Calculations on cobalt dioxide (P-3c1) with r2SCAN+U+rVV10 yield a formation energy per atom of -0.80 eV/atom. Calculations on LiCa2CeSeS3 (Pnma) with r2SCAN yield a theoretical electronic band gap of 0.69 eV.